crystal	space group	system	functional	remark	result
MnBaP2S8	P-3	substitutional Si on the P site (Si_P), 1/6 substitution	GGA-PBEsol	doubtful: the moment doesn't fit the electron count, so bands are partly filled on this k-mesh	net spin moment of the cell 8.39 μB; largest spin moment on one atom 2.486 μB
AlNb2HfC2	P63/mmc	substitutional Cr on the Nb site (Cr_Nb), doped with 25% chromium	r²SCAN	-	density of states within about 0.4 eV of the Fermi level 0.300 states/eV per atom; spin polarisation near the Fermi level 20.53 %; net spin moment of the cell 2.546 μB; largest spin moment on one atom 2.304 μB
ReCs2FBr5	I4mm	neutral vacancy on the Cs sublattice (V_Cs), 36-atom supercell, elemental reference states	GGA-PBEsol	not the ground state	formation energy 3.82 eV
Bi3AsSe2	C2/c	-	GGA-PBEsol	-	lowest optical phonon at the zone centre (negative if imaginary) 30.20 cm⁻¹
Cd3Hg2STe4	P1	Zn substituting for Cd (next to 4 Te), 1 in 9	r²SCAN	-	lattice constant a 4.528 Å; lattice constant b 6.372 Å; lattice constant c 11.98 Å; mean distance from the doped site to its 4 nearest neighbours 2.654 Å; change in volume per atom -1.380 %
Pt8Ti	I4/mmm	substitutional Au on the Pt site (Au_Pt) (next to 11 Pt and 1 Ti), doped with 4.17% gold	HSE	-	density of states within about 0.4 eV of the Fermi level 0.653 states/eV per atom
lithium thioantimonite	R-3	substitutional Si on the Sb site (Si_Sb), 1/4 substitution	r²SCAN	-	lattice constant a 7.091 Å; lattice constant c 20.23 Å; mean distance from the doped site to its 3 nearest neighbours 2.151 Å; change in volume per atom 0.395 %
NbFr2SeBr5	I4mm	-	GGA-PBEsol	-	bulk modulus 11 GPa
Ta3O7F(010)	Cmmm	film 16.0 angstroms in thickness	r2SCAN+D3(BJ)	-	ionization energy 5.83 eV
inverse Heusler CoFe2Ge	-	substitutional Ru on the Ge site (Ru_Ge), 1/8 substitution	EV93	doubtful	net spin moment of the cell 44.76 μB
ZnCo2Zr	P4/mmm	substitutional Hg on the Zn site (Hg_Zn), 1/8 substitution	r²SCAN	-	substitution energy 0.94 eV
GaAl2As3	P3m1	(11-20) surface, 4.0 Å film	PBEsol+D3	-	ionization energy 5.45 eV
Ti2ZrHf3N6	P1	-	optB88-vdW	-	density of states within about 0.4 eV of the Fermi level 0.360 states/eV per atom
Pt3Zr2Se10	C2/m	-	SG4	-	hole mass (harmonic mean over directions) 1.247 m_e
Pd2Co3Fe	P-3m1	-	GGA-PBEsol	-	volume 12.2 Å³/atom
Y6P5As	C2/m	neutral vacancy on the P sublattice (V_P) (site 1 of 3), 36-atom supercell, elemental reference states	HSE	doubtful: it includes the strain energy of another functional's geometry	formation energy 3.41 eV